Computed values

## TiNiCuZn (#216), Pt_Cu, 1 out of 8
DFT-PBEsol results
density of states within about 0.4 eV of the Fermi level: 0.660 states/eV per atom

## K3YCl6 (#148), Se_Cl, 1 out of 24
DD-PBE0 results
remark: doubtful
calculated widest gap near the Fermi level: 4.096 eV

## Ir2Co3 (#139), (110) facet, film 7.5 angstroms in thickness
DFT-PBEsol results
magnetic moment: 1.0 μB per atom

## monoclinic GdNbO4, Nb-site vanadium, 1 out of 4
DFT-PBEsol results
lattice constant a: 7.303 Å
lattice constant b: 11.09 Å
lattice constant c: 5.167 Å
mean distance from the doped site to its 4 nearest neighbours: 1.733 Å
change in volume per atom: 0.024 %

## WMo2Ge6 (#69)
PBEsol+DMFT results
largest lasting moment of a d shell in the paramagnet: 0.046 μB
largest instantaneous moment of a d shell: 1.710 μB
mass enhancement of the quasiparticles: 1.050

## CaO (#194), (10-10) facet, film 10.3 angstroms in thickness
HISS results
ionization energy: 5.3 eV

## HgBi2 (#164), (10-10) facet, film 15.6 angstroms in thickness
DFT-PBEsol results
surface energy: 0.5 J/m²

## ordered W0.5Mo0.5SSe (#12), nanosheet, 3-layer slab
rVV10 results
remark: doubtful
ionization energy: 4.7 eV

## VMn3Te8, Cr substituting for Mn in a sheet, 1 in 9
hybrid DFT (HSE06) results
remark: doubtful: it includes the strain energy of another functional's geometry
substitution energy: -0.1 eV

## Au3NbTe4 (#215), Pb_Au, 1 out of 12
AM05 results
substitution energy: 0.8 eV

## ordered SrAg2In1.5Al0.5 (#115), neutral Ag_In (4-fold site), supercell size: 30 atoms, reference: pure elements
hybrid DFT (HSE06) results
remark: doubtful: it includes the strain energy of another functional's geometry
formation energy: 0.4 eV

## Ca2CuFeO3Se (#129), (100) facet, film 5.7 angstroms in thickness
HSE03 results
magnetic moment: 0.6 μB per atom